Relaxed structures from a DFT study of V on Si's site at the C core of the basal 90° Shockley partial in SiC (P63mc)

They can include metastable forms and reference structures, such as a clean host or a free molecule. Learned potentials proposed many of the starting structures, and made any amorphous part.

The defect in the dipole's cell (C448Si447V, charge +1), relaxed in r2SCAN:
896
Lattice="19.5304 -20.1947 -1.4829 17.7455 20.1947 1.5496 0 0 12.3107" pbc="T T T"
C 7.03 -2.959 -0.067
Si 5.343 -2.25 -0.091
C 19.104 -17.97 -0.033
Si 20.9 -17.344 -0.032
C 20.984 -15.451 -0.009
C 15.689 -15.425 -0.014
Si 17.462 -14.802 -0.008
Si 22.774 -14.824 -0.001
C 17.499 -12.909 0.013
C 22.814 -12.92 0.024
Si 15.736 -12.278 0.014
Si 21.04 -12.285 0.022
Si 26.387 -12.309 0.046
C 10.429 -10.417 0.024
C 15.736 -10.398 0.032
C 21.052 -10.39 0.04
Si 13.964 -9.783 0.032
Si 19.272 -9.76 0.04
Si 24.618 -9.745 0.049
C 8.649 -7.952 0.007
Si 10.422 -7.365 0.036
C 31.814 -5.316 0.027
Si 6.942 -4.847 -0.025
Si 28.18 -4.574 0.036
C 33.738 -2.811 -0.007
C 28.169 -2.601 0.001
Si 31.969 -2.149 -0.023
C 26.399 -10.394 0.052
C 13.942 -7.903 0.05
C 19.25 -7.864 0.059
C 24.615 -7.829 0.064
C 29.973 -7.823 0.051
Si 15.698 -7.264 0.058
Si 21.022 -7.23 0.065
Si 26.399 -7.175 0.066
C 10.416 -5.512 0.058
C 15.646 -5.379 0.081
C 20.968 -5.339 0.086
C 26.383 -5.255 0.08
Si 12.149 -4.837 0.077
Si 17.395 -4.73 0.087
Si 22.737 -4.692 0.094
C 12.1 -2.949 0.117
C 17.278 -2.837 0.11
C 22.619 -2.799 0.124
Si 10.345 -2.462 0.132
Si 15.487 -2.224 0.117
Si 20.792 -2.187 0.117
Si 26.224 -2.074 0.132
C 15.256 -0.337 0.142
C 20.572 -0.304 0.137
Si 18.768 0.322 0.125
Si 13.432 0.272 0.18
Si 24.045 0.37 0.194
C 25.84 -0.22 0.3
C 9.941 -0.612 0.406
C 8.405 -0.531 1.159
C 29.622 -0.195 1.302
C 2.94 -0.317 1.416
Si 4.762 0.299 1.375
Si 31.412 0.386 1.425
C 4.939 2.187 1.436
Si 6.77 2.777 1.444
Si 18.244 -17.333 1.508
C 23.656 -15.47 1.534
C 18.328 -15.442 1.528
Si 14.832 -14.778 1.528
Si 20.109 -14.811 1.534
C 14.857 -12.895 1.549
Si 7.767 -7.355 1.54
C 7.783 -5.495 1.525
C 4.444 -2.872 1.455
C 31 -2.758 1.53
Si 7.91 -2.39 1.464
Si 2.716 -2.213 1.455
Si 34.671 -2.185 1.526
Si 29.209 -2.05 1.5
C 34.883 -0.291 1.489
Si 36.685 0.334 1.502
C 31.587 2.274 1.498
Si 33.36 2.881 1.512
Si 28.166 3.02 1.525
C 6.819 4.679 1.497
C 28.178 4.868 1.54
Si 29.948 5.449 1.538
C 12.206 9.779 1.55
Si 10.43 10.442 1.543
C 15.801 12.31 1.53
C 21.103 12.286 1.536
Si 17.585 12.932 1.528
Si 22.874 12.888 1.538
Si 12.243 12.976 1.528
C 17.647 14.825 1.507
C 22.916 14.77 1.516
Si 14.1 15.486 1.504
Si 19.437 15.452 1.504
C 19.56 17.351 1.474
Si 17.813 17.996 1.473
C 20.151 -12.913 1.556
C 25.488 -12.943 1.577
Si 13.091 -12.275 1.551
Si 18.382 -12.283 1.556
Si 23.71 -12.292 1.568
C 13.088 -10.407 1.567
C 18.389 -10.395 1.575
C 23.725 -10.388 1.584
Si 11.314 -9.811 1.566
Si 16.614 -9.767 1.575
Si 21.941 -9.753 1.583
Si 27.291 -9.744 1.594
C 11.303 -7.947 1.577
C 16.588 -7.877 1.595
C 21.928 -7.85 1.601
C 27.296 -7.817 1.601
Si 13.056 -7.305 1.592
Si 18.353 -7.244 1.601
Si 23.706 -7.208 1.606
Si 29.08 -7.168 1.589
C 13.021 -5.428 1.617
C 18.295 -5.356 1.623
C 23.665 -5.309 1.627
C 29.093 -5.234 1.576
Si 9.546 -4.933 1.599
Si 14.758 -4.761 1.624
Si 20.054 -4.714 1.629
Si 30.925 -4.659 1.563
Si 25.445 -4.644 1.63
C 10.466 2.123 1.612
C 15.935 2.2 1.644
C 21.247 2.229 1.644
C 26.429 2.389 1.638
Si 12.315 2.764 1.634
Si 17.701 2.837 1.636
Si 22.986 2.876 1.644
C 12.229 4.666 1.598
C 17.612 4.725 1.609
C 22.92 4.761 1.61
Si 8.622 5.297 1.556
Si 14.021 5.331 1.599
Si 19.379 5.365 1.606
Si 24.663 5.43 1.596
C 8.635 7.223 1.553
C 13.989 7.237 1.577
C 19.338 7.258 1.583
C 24.642 7.301 1.578
C 29.954 7.319 1.559
Si 12.204 7.868 1.567
Si 17.558 7.88 1.578
Si 22.868 7.894 1.579
Si 28.179 7.919 1.562
C 17.55 9.771 1.557
C 22.857 9.767 1.563
Si 15.777 10.408 1.55
Si 21.09 10.397 1.557
Si 26.397 10.377 1.566
C 9.569 -3.096 1.653
C 14.655 -2.869 1.653
C 19.932 -2.821 1.653
C 25.35 -2.745 1.668
Si 12.877 -2.278 1.667
Si 18.125 -2.203 1.652
Si 23.486 -2.156 1.667
C 12.55 -0.407 1.719
C 17.913 -0.317 1.666
C 23.216 -0.278 1.719
Si 16.101 0.307 1.673
Si 21.417 0.338 1.68
V 10.568 0.192 1.95
Si 26.623 0.544 1.882
Si 7.468 0.221 2.797
Si 28.833 0.548 2.806
C 5.62 -0.357 2.889
C 19.104 -17.97 3.045
Si 20.899 -17.344 3.046
Si 6.936 -4.858 3.049
C 7.018 -2.979 3.002
Si 5.334 -2.256 2.983
C 32.239 -0.263 2.977
Si 2.074 0.323 2.963
Si 34.037 0.349 3.023
C 7.671 2.107 2.982
C 2.241 2.213 2.985
C 34.206 2.239 3.049
C 29.008 2.394 3.042
Si 4.051 2.83 2.983
Si 30.767 2.942 3.044
Si 5.926 5.338 3.037
C 14.978 14.841 3.046
C 20.293 14.809 3.048
Si 22.072 15.423 3.045
Si 16.78 15.466 3.042
C 16.899 17.364 3.017
C 20.984 -15.451 3.069
C 15.689 -15.426 3.063
Si 17.462 -14.802 3.07
Si 22.773 -14.824 3.077
C 17.499 -12.909 3.091
C 22.814 -12.92 3.101
Si 15.736 -12.278 3.092
Si 21.04 -12.285 3.099
Si 26.387 -12.31 3.124
C 10.429 -10.416 3.102
C 15.736 -10.398 3.11
C 21.052 -10.391 3.118
C 26.399 -10.395 3.129
Si 13.964 -9.783 3.11
Si 19.272 -9.76 3.118
Si 24.618 -9.745 3.127
C 8.648 -7.952 3.085
C 13.942 -7.903 3.128
C 19.25 -7.864 3.137
C 24.616 -7.829 3.142
C 29.973 -7.824 3.129
Si 10.421 -7.363 3.116
Si 15.698 -7.263 3.137
Si 21.022 -7.23 3.143
Si 26.399 -7.175 3.144
C 10.414 -5.509 3.139
C 31.814 -5.316 3.105
Si 28.18 -4.574 3.114
C 33.738 -2.811 3.071
C 28.169 -2.601 3.079
Si 31.969 -2.149 3.055
Si 9.519 2.704 3.149
C 9.523 4.63 3.115
C 14.931 4.707 3.145
C 20.274 4.737 3.149
C 25.544 4.832 3.136
C 30.812 4.816 3.072
Si 11.319 5.299 3.13
Si 16.709 5.353 3.142
Si 22.03 5.381 3.145
Si 27.3 5.465 3.09
C 11.309 7.22 3.108
C 16.669 7.251 3.119
C 21.995 7.268 3.122
C 27.294 7.326 3.1
Si 9.53 7.87 3.093
Si 14.884 7.873 3.113
Si 20.219 7.883 3.118
Si 25.519 7.911 3.113
C 9.537 9.79 3.082
C 14.882 9.772 3.092
C 20.208 9.768 3.099
C 25.511 9.773 3.107
Si 13.105 10.418 3.086
Si 18.439 10.404 3.092
Si 23.738 10.385 3.1
C 13.127 12.329 3.069
C 18.459 12.3 3.071
C 23.74 12.26 3.081
Si 14.921 12.945 3.066
Si 20.235 12.919 3.07
C 15.645 -5.378 3.161
C 20.967 -5.339 3.164
C 26.384 -5.255 3.158
Si 12.142 -4.826 3.16
Si 17.393 -4.73 3.165
Si 22.737 -4.692 3.172
C 12.081 -2.932 3.203
C 17.273 -2.836 3.188
C 22.619 -2.799 3.201
Si 10.317 -2.422 3.216
Si 15.478 -2.224 3.195
Si 20.792 -2.187 3.195
Si 26.224 -2.074 3.209
C 15.23 -0.338 3.215
C 20.572 -0.303 3.214
Si 18.766 0.323 3.202
C 13.233 2.165 3.189
C 18.602 2.215 3.179
C 23.865 2.26 3.189
Si 15.018 2.816 3.176
Si 20.356 2.851 3.177
Si 25.569 2.97 3.174
Si 13.391 0.272 3.258
Si 24.046 0.37 3.272
C 25.84 -0.22 3.378
C 9.741 -0.565 3.611
C 8.27 -0.582 4.226
C 29.622 -0.195 4.38
C 4.441 -2.875 4.532
Si 7.871 -2.415 4.544
Si 2.713 -2.214 4.533
C 2.932 -0.318 4.495
Si 4.75 0.296 4.458
Si 31.412 0.385 4.502
C 4.932 2.185 4.516
Si 6.762 2.776 4.531
Si 17.813 17.996 4.55
C 18.011 19.892 4.523
Si 18.245 -17.333 4.586
C 23.655 -15.47 4.613
C 18.328 -15.442 4.606
Si 14.832 -14.778 4.606
Si 20.109 -14.812 4.612
C 14.857 -12.895 4.627
C 20.151 -12.913 4.634
Si 13.091 -12.274 4.628
Si 18.382 -12.284 4.634
Si 23.71 -12.292 4.646
C 13.088 -10.407 4.645
Si 11.313 -9.81 4.643
Si 7.768 -7.353 4.619
C 7.782 -5.492 4.604
Si 30.925 -4.658 4.641
C 31 -2.758 4.607
Si 34.671 -2.185 4.604
Si 29.209 -2.05 4.577
C 34.883 -0.292 4.567
Si 36.685 0.333 4.58
C 31.587 2.274 4.575
Si 33.36 2.881 4.59
Si 28.166 3.02 4.602
C 6.817 4.679 4.575
C 28.178 4.868 4.618
Si 8.621 5.294 4.64
Si 29.948 5.449 4.616
C 8.635 7.221 4.631
C 29.954 7.319 4.636
Si 12.204 7.867 4.645
Si 28.179 7.919 4.64
C 12.206 9.779 4.627
C 17.55 9.771 4.634
C 22.856 9.767 4.641
Si 10.43 10.442 4.621
Si 15.777 10.408 4.628
Si 21.089 10.396 4.634
Si 26.397 10.377 4.644
C 15.801 12.31 4.608
C 21.101 12.284 4.613
Si 17.585 12.932 4.606
Si 22.872 12.885 4.615
Si 12.243 12.976 4.606
C 17.647 14.825 4.585
C 22.911 14.765 4.593
Si 14.1 15.486 4.581
Si 19.436 15.452 4.581
C 19.559 17.35 4.551
C 25.487 -12.943 4.655
C 18.389 -10.395 4.653
C 23.725 -10.388 4.661
Si 16.614 -9.767 4.653
Si 21.941 -9.753 4.661
Si 27.291 -9.744 4.672
C 11.303 -7.946 4.654
C 16.589 -7.877 4.672
C 21.928 -7.85 4.679
C 27.296 -7.817 4.679
Si 13.055 -7.302 4.669
Si 18.353 -7.244 4.679
Si 23.707 -7.208 4.684
Si 29.08 -7.168 4.667
C 13.019 -5.425 4.694
C 18.294 -5.355 4.7
C 23.665 -5.309 4.704
C 29.093 -5.234 4.654
Si 9.546 -4.921 4.68
Si 14.753 -4.756 4.703
Si 20.054 -4.714 4.707
Si 25.445 -4.644 4.708
C 9.557 -3.078 4.741
C 14.646 -2.86 4.732
C 19.931 -2.82 4.73
C 25.35 -2.745 4.745
Si 18.124 -2.202 4.728
Si 23.486 -2.156 4.745
C 17.909 -0.317 4.739
Si 16.094 0.308 4.748
C 10.503 2.095 4.723
C 15.932 2.2 4.72
C 21.247 2.229 4.721
C 26.43 2.389 4.715
Si 12.303 2.777 4.72
Si 17.699 2.837 4.713
Si 22.986 2.877 4.722
C 12.234 4.674 4.677
C 17.612 4.725 4.686
C 22.92 4.761 4.687
Si 14.021 5.334 4.678
Si 19.378 5.365 4.683
Si 24.663 5.43 4.673
C 13.991 7.239 4.654
C 19.338 7.258 4.66
C 24.642 7.301 4.655
Si 17.558 7.88 4.655
Si 22.868 7.894 4.657
Si 12.864 -2.265 4.755
C 12.546 -0.379 4.832
C 23.216 -0.278 4.796
Si 21.417 0.338 4.756
Si 10.691 0.206 4.993
Si 26.623 0.544 4.959
Si 7.46 0.208 5.858
Si 28.833 0.548 5.883
C 5.61 -0.361 5.97
Si 2.072 0.322 6.044
C 19.104 -17.97 6.123
Si 20.899 -17.345 6.125
C 20.983 -15.451 6.147
C 15.689 -15.425 6.141
Si 17.462 -14.802 6.148
Si 6.932 -4.861 6.132
C 7.005 -2.989 6.089
C 33.739 -2.811 6.149
Si 5.327 -2.258 6.064
Si 31.969 -2.149 6.133
C 32.24 -0.263 6.055
Si 34.038 0.349 6.101
C 7.678 2.105 6.053
C 2.24 2.213 6.065
C 34.206 2.239 6.126
C 29.008 2.394 6.119
Si 4.049 2.83 6.063
Si 30.767 2.942 6.122
C 30.812 4.816 6.15
Si 5.926 5.338 6.116
C 13.127 12.329 6.147
C 18.458 12.3 6.148
Si 14.921 12.945 6.143
Si 20.234 12.917 6.148
C 14.978 14.841 6.123
C 20.291 14.808 6.125
Si 22.07 15.42 6.124
Si 16.78 15.466 6.12
C 16.899 17.364 6.094
Si 22.773 -14.824 6.155
C 17.499 -12.909 6.169
C 22.814 -12.92 6.179
Si 15.736 -12.278 6.169
Si 21.04 -12.285 6.177
Si 26.387 -12.309 6.201
C 10.428 -10.417 6.179
C 15.736 -10.398 6.188
C 21.052 -10.39 6.195
C 26.399 -10.394 6.207
Si 13.964 -9.782 6.187
Si 19.272 -9.76 6.195
Si 24.618 -9.745 6.205
C 8.649 -7.951 6.163
C 13.942 -7.902 6.205
C 19.25 -7.864 6.214
C 24.615 -7.829 6.22
C 29.974 -7.823 6.206
Si 10.421 -7.361 6.193
Si 15.698 -7.262 6.214
Si 21.022 -7.23 6.22
Si 26.399 -7.175 6.221
C 10.413 -5.507 6.216
C 15.645 -5.376 6.237
C 20.968 -5.339 6.241
C 26.384 -5.255 6.235
C 31.814 -5.316 6.183
Si 12.141 -4.823 6.238
Si 17.393 -4.729 6.243
Si 22.737 -4.692 6.249
Si 28.18 -4.573 6.191
C 28.169 -2.601 6.156
Si 9.536 2.701 6.221
C 9.524 4.629 6.195
C 14.933 4.71 6.222
C 20.274 4.737 6.227
C 25.544 4.832 6.213
Si 11.319 5.301 6.208
Si 16.71 5.354 6.22
Si 22.03 5.381 6.222
Si 27.3 5.465 6.168
C 11.309 7.221 6.186
C 16.67 7.252 6.197
C 21.995 7.268 6.199
C 27.294 7.326 6.177
Si 9.53 7.87 6.171
Si 14.885 7.875 6.191
Si 20.219 7.883 6.196
Si 25.519 7.911 6.19
C 9.537 9.79 6.16
C 14.882 9.773 6.17
C 20.207 9.767 6.176
C 25.511 9.773 6.184
Si 13.105 10.419 6.163
Si 18.438 10.404 6.17
Si 23.738 10.385 6.177
C 23.74 12.26 6.159
C 12.083 -2.935 6.284
C 17.275 -2.835 6.265
C 22.619 -2.799 6.279
Si 10.323 -2.406 6.314
Si 15.481 -2.221 6.273
Si 20.792 -2.187 6.271
Si 26.224 -2.074 6.287
C 15.244 -0.335 6.296
C 20.571 -0.303 6.289
Si 13.42 0.279 6.342
Si 18.765 0.323 6.277
Si 24.045 0.37 6.349
C 13.24 2.17 6.268
C 18.602 2.215 6.255
C 23.865 2.26 6.267
Si 15.019 2.819 6.255
Si 20.356 2.851 6.254
Si 25.569 2.97 6.252
C 25.84 -0.219 6.455
C 9.889 -0.573 6.622
C 8.313 -0.56 7.269
C 29.622 -0.195 7.457
Si 4.753 0.295 7.536
C 4.438 -2.876 7.614
Si 7.89 -2.395 7.607
Si 2.713 -2.214 7.613
C 2.933 -0.318 7.576
C 34.884 -0.292 7.646
Si 31.412 0.386 7.58
C 4.936 2.185 7.593
Si 6.771 2.774 7.601
C 19.558 17.35 7.63
Si 17.812 17.996 7.628
C 18.01 19.891 7.602
Si 18.244 -17.333 7.664
C 23.656 -15.47 7.69
C 18.328 -15.442 7.683
Si 14.832 -14.778 7.683
Si 20.109 -14.811 7.689
C 14.857 -12.895 7.705
C 20.151 -12.913 7.711
C 25.487 -12.942 7.733
Si 13.091 -12.275 7.706
Si 18.382 -12.283 7.711
Si 23.71 -12.291 7.723
C 13.088 -10.407 7.722
C 18.389 -10.395 7.73
C 23.725 -10.387 7.739
Si 11.314 -9.81 7.72
Si 16.614 -9.767 7.73
Si 21.941 -9.753 7.738
Si 27.291 -9.743 7.749
C 11.303 -7.947 7.731
C 16.589 -7.876 7.749
Si 7.767 -7.354 7.697
Si 13.056 -7.303 7.746
Si 29.08 -7.168 7.744
C 7.781 -5.496 7.682
C 29.093 -5.234 7.732
Si 30.925 -4.658 7.718
C 31 -2.758 7.685
Si 34.672 -2.185 7.682
Si 29.209 -2.05 7.655
Si 36.686 0.333 7.659
C 31.587 2.274 7.653
Si 33.36 2.881 7.667
Si 28.165 3.02 7.68
C 6.818 4.679 7.652
C 28.178 4.868 7.696
Si 8.623 5.294 7.715
Si 29.948 5.449 7.694
C 8.635 7.222 7.709
C 13.991 7.241 7.732
C 19.339 7.258 7.738
C 24.642 7.301 7.733
C 29.954 7.319 7.714
Si 12.205 7.868 7.723
Si 17.559 7.88 7.733
Si 22.868 7.894 7.735
Si 28.179 7.919 7.718
C 12.206 9.78 7.705
C 17.55 9.771 7.712
C 22.856 9.767 7.719
Si 10.43 10.442 7.698
Si 15.777 10.409 7.706
Si 21.088 10.396 7.712
Si 26.397 10.378 7.722
C 15.801 12.31 7.685
C 21.1 12.283 7.691
Si 17.585 12.932 7.684
Si 22.87 12.884 7.693
Si 12.243 12.977 7.683
C 17.646 14.825 7.663
C 22.908 14.761 7.671
Si 14.101 15.486 7.659
Si 19.436 15.452 7.659
C 21.928 -7.85 7.756
C 27.296 -7.816 7.756
Si 18.353 -7.244 7.756
Si 23.706 -7.208 7.762
C 13.021 -5.427 7.771
C 18.295 -5.356 7.777
C 23.665 -5.309 7.782
Si 9.543 -4.922 7.757
Si 14.755 -4.756 7.78
Si 20.054 -4.714 7.784
Si 25.445 -4.644 7.785
C 9.559 -3.089 7.82
C 14.653 -2.861 7.81
C 19.933 -2.821 7.807
C 25.35 -2.745 7.823
Si 12.873 -2.263 7.829
Si 18.126 -2.202 7.805
Si 23.486 -2.156 7.822
C 17.916 -0.317 7.817
Si 16.106 0.309 7.826
Si 21.416 0.338 7.833
C 10.509 2.087 7.802
C 15.936 2.201 7.798
C 21.247 2.229 7.798
C 26.429 2.389 7.793
Si 12.305 2.775 7.797
Si 17.701 2.838 7.79
Si 22.986 2.876 7.799
C 12.236 4.674 7.755
C 17.613 4.726 7.764
C 22.919 4.761 7.765
Si 14.022 5.335 7.755
Si 19.379 5.365 7.761
Si 24.663 5.43 7.751
C 12.577 -0.378 7.91
C 23.216 -0.278 7.874
Si 10.712 0.191 8.049
Si 26.622 0.544 8.037
Si 7.494 0.212 8.919
C 5.629 -0.358 9.042
Si 28.832 0.548 8.961
Si 5.335 -2.252 9.139
C 32.239 -0.263 9.133
Si 2.078 0.322 9.124
C 7.685 2.108 9.129
C 2.242 2.213 9.143
Si 4.053 2.829 9.139
C 19.104 -17.97 9.201
Si 20.9 -17.344 9.202
C 20.983 -15.45 9.225
C 15.689 -15.425 9.219
Si 17.462 -14.802 9.225
Si 22.773 -14.824 9.232
C 17.499 -12.909 9.246
Si 15.736 -12.278 9.247
C 8.649 -7.952 9.241
Si 6.936 -4.853 9.206
C 7.016 -2.975 9.161
C 33.738 -2.811 9.227
C 28.169 -2.601 9.234
Si 31.969 -2.149 9.21
Si 34.037 0.349 9.178
C 34.206 2.239 9.204
C 29.008 2.394 9.197
Si 30.767 2.942 9.2
C 30.812 4.816 9.227
Si 5.926 5.338 9.191
Si 27.3 5.465 9.246
Si 9.53 7.873 9.247
C 9.537 9.792 9.237
C 14.882 9.773 9.248
Si 13.106 10.419 9.241
Si 18.438 10.404 9.248
C 13.127 12.33 9.225
C 18.458 12.3 9.226
C 23.74 12.259 9.237
Si 14.921 12.946 9.221
Si 20.234 12.918 9.226
C 14.978 14.842 9.201
C 20.291 14.808 9.204
Si 22.069 15.42 9.202
Si 16.78 15.466 9.198
C 16.899 17.364 9.173
C 22.814 -12.92 9.257
Si 21.04 -12.285 9.255
Si 26.386 -12.307 9.278
C 10.429 -10.417 9.256
C 15.737 -10.398 9.265
C 21.052 -10.39 9.273
C 26.398 -10.393 9.285
Si 13.964 -9.783 9.265
Si 19.272 -9.76 9.273
Si 24.618 -9.744 9.282
C 13.943 -7.904 9.282
C 19.25 -7.864 9.292
C 24.615 -7.829 9.297
C 29.973 -7.823 9.284
Si 10.422 -7.363 9.269
Si 15.698 -7.263 9.291
Si 21.022 -7.23 9.298
Si 26.399 -7.175 9.299
C 10.415 -5.512 9.292
C 15.647 -5.378 9.314
C 20.968 -5.339 9.319
C 26.383 -5.255 9.313
C 31.814 -5.316 9.26
Si 12.143 -4.826 9.313
Si 17.395 -4.73 9.32
Si 22.737 -4.692 9.327
Si 28.18 -4.573 9.269
C 17.279 -2.836 9.343
Si 15.488 -2.222 9.349
Si 20.793 -2.187 9.349
C 13.246 2.171 9.347
C 18.603 2.215 9.334
C 23.865 2.26 9.344
Si 9.541 2.701 9.288
Si 15.023 2.821 9.332
Si 20.356 2.851 9.332
Si 25.569 2.97 9.33
C 9.527 4.63 9.271
C 14.935 4.711 9.3
C 20.274 4.737 9.305
C 25.544 4.832 9.291
Si 11.32 5.303 9.283
Si 16.711 5.355 9.297
Si 22.03 5.381 9.3
C 11.31 7.223 9.264
C 16.671 7.252 9.275
C 21.995 7.268 9.277
C 27.294 7.326 9.255
Si 14.886 7.875 9.268
Si 20.219 7.883 9.274
Si 25.519 7.911 9.268
C 20.207 9.768 9.254
C 25.511 9.773 9.262
Si 23.737 10.384 9.255
C 12.088 -2.939 9.357
C 22.619 -2.799 9.356
Si 10.329 -2.412 9.382
Si 26.224 -2.074 9.365
C 15.259 -0.335 9.375
C 20.573 -0.304 9.368
Si 13.442 0.28 9.413
Si 18.769 0.323 9.356
Si 24.045 0.37 9.427
C 25.839 -0.22 9.533
C 9.908 -0.576 9.689
C 8.329 -0.549 10.352
C 29.622 -0.195 10.535
Si 4.776 0.296 10.613
Si 18.244 -17.332 10.741
C 4.447 -2.871 10.692
Si 7.898 -2.386 10.681
Si 2.719 -2.213 10.691
Si 29.209 -2.05 10.733
C 2.947 -0.317 10.656
C 34.883 -0.291 10.723
Si 36.685 0.334 10.736
Si 31.412 0.386 10.658
C 4.942 2.186 10.67
C 31.587 2.274 10.731
Si 6.773 2.777 10.673
Si 33.36 2.881 10.745
C 6.819 4.681 10.728
C 17.647 14.825 10.741
C 22.911 14.766 10.749
Si 14.1 15.486 10.737
Si 19.437 15.452 10.738
C 19.56 17.35 10.71
Si 17.813 17.996 10.708
C 18.013 19.892 10.682
C 23.657 -15.469 10.767
C 18.328 -15.441 10.761
Si 14.832 -14.778 10.761
Si 20.109 -14.811 10.767
C 14.857 -12.895 10.782
C 20.151 -12.913 10.789
C 25.488 -12.943 10.81
Si 13.091 -12.275 10.784
Si 18.382 -12.283 10.789
Si 23.711 -12.292 10.801
C 13.088 -10.408 10.8
C 18.389 -10.395 10.808
C 23.725 -10.388 10.817
Si 11.314 -9.811 10.798
Si 16.614 -9.767 10.808
Si 21.941 -9.753 10.816
Si 27.291 -9.743 10.827
C 11.304 -7.948 10.809
C 16.589 -7.877 10.827
C 21.928 -7.85 10.834
C 27.296 -7.817 10.834
Si 7.766 -7.353 10.774
Si 13.057 -7.306 10.822
Si 18.353 -7.244 10.834
Si 23.706 -7.208 10.839
Si 29.08 -7.168 10.822
C 7.781 -5.492 10.759
C 13.024 -5.431 10.846
C 29.093 -5.234 10.81
Si 9.545 -4.93 10.829
Si 30.925 -4.658 10.796
C 31 -2.758 10.763
Si 34.671 -2.185 10.759
Si 28.165 3.02 10.758
C 12.237 4.675 10.832
C 17.613 4.726 10.842
C 22.92 4.761 10.843
C 28.178 4.868 10.773
Si 8.621 5.303 10.785
Si 14.023 5.335 10.832
Si 19.379 5.365 10.839
Si 24.663 5.43 10.829
Si 29.948 5.449 10.771
C 8.634 7.227 10.784
C 13.991 7.241 10.809
C 19.339 7.258 10.816
C 24.642 7.301 10.811
C 29.954 7.319 10.792
Si 12.205 7.869 10.8
Si 17.559 7.88 10.811
Si 22.868 7.894 10.813
Si 28.179 7.919 10.795
C 12.207 9.78 10.782
C 17.551 9.771 10.79
C 22.856 9.767 10.797
Si 10.43 10.442 10.776
Si 15.777 10.408 10.784
Si 21.089 10.397 10.79
Si 26.397 10.378 10.8
C 15.801 12.31 10.764
C 21.101 12.284 10.769
Si 17.585 12.932 10.762
Si 22.872 12.886 10.771
Si 12.243 12.977 10.761
C 18.295 -5.356 10.855
C 23.665 -5.309 10.86
Si 14.758 -4.758 10.856
Si 20.055 -4.714 10.862
Si 25.445 -4.644 10.863
C 9.562 -3.096 10.888
C 14.658 -2.864 10.886
C 19.934 -2.821 10.885
C 25.35 -2.745 10.901
Si 12.882 -2.27 10.898
Si 18.128 -2.203 10.884
Si 23.486 -2.156 10.9
C 17.919 -0.317 10.897
Si 16.11 0.308 10.905
Si 21.416 0.338 10.912
C 10.514 2.088 10.879
C 15.937 2.201 10.876
C 21.247 2.229 10.877
C 26.429 2.389 10.871
Si 12.312 2.778 10.872
Si 17.702 2.838 10.869
Si 22.986 2.876 10.877
C 12.595 -0.383 10.975
C 23.216 -0.278 10.952
Si 10.761 0.199 11.089
Si 26.622 0.544 11.115
Si 7.532 0.227 12.006
Si 28.832 0.548 12.038
C 5.658 -0.355 12.132
C 32.239 -0.263 12.21
Si 2.077 0.323 12.197
C 7.689 2.118 12.207
C 2.243 2.214 12.219
Si 4.053 2.831 12.214
Si 34.037 0.349 12.256
C 34.206 2.239 12.282
C 29.008 2.394 12.275
Si 9.528 2.73 12.343
Si 30.767 2.942 12.277
C 9.523 4.645 12.338
C 30.812 4.816 12.305
Si 5.927 5.338 12.268
Si 27.3 5.465 12.323
C 11.31 7.223 12.341
C 27.294 7.326 12.333
Si 9.53 7.872 12.325
Si 14.885 7.874 12.346
Si 25.519 7.911 12.346
C 9.537 9.791 12.315
C 14.882 9.772 12.326
C 20.208 9.768 12.332
C 25.511 9.773 12.34
Si 13.105 10.419 12.319
Si 18.439 10.404 12.326
Si 23.738 10.385 12.333
C 13.127 12.33 12.303
C 18.459 12.3 12.304
C 23.74 12.26 12.315
Si 14.921 12.946 12.299
Si 20.236 12.919 12.303
C 14.978 14.842 12.279
C 20.293 14.81 12.282
Si 22.073 15.424 12.28
Si 16.78 15.466 12.276
C 16.899 17.364 12.251
C 13.246 2.165 12.423
C 18.603 2.214 12.412
C 23.865 2.26 12.422
Si 15.024 2.818 12.41
Si 20.356 2.851 12.411
Si 25.569 2.97 12.407
C 14.934 4.709 12.378
C 20.274 4.737 12.383
C 25.544 4.832 12.369
Si 11.319 5.305 12.358
Si 16.71 5.354 12.375
Si 22.03 5.381 12.378
C 16.67 7.252 12.353
C 21.995 7.268 12.355
Si 20.219 7.884 12.352
C 18.013 19.892 13.757
